Computed values

formula	system	method	remark	log10[r(nitrided Si)/r(SiO2)] at 150 °C	log10[r(nitrided Si)/r(SiO2)] at 250 °C	log10[r(nitrided Si)/r(SiO2)] at 350 °C
Si(100)-(2×1), with one NH2 and one H on each dimer, and every NH2 on the same side of the row versus amorphous SiO2 with 4.1 OH per nm²	initial uptake of HfCl4 with no inhibitor, gas-phase precursor at a pressure of 10 Pa	transition-state theory on ωB97M-V//r²SCAN+rVV10 (no better than guessing on published processes)	r2SCAN+rVV10 missed its lab check on sticking probabilities; first steps on ideal surfaces, not a film's selectivity; one patch of a glass that a learned potential made; the slab has a lower form; this approach missed its lab check on selectivity; uptake on nitrided Si is rough	0.0	0.0	-0.5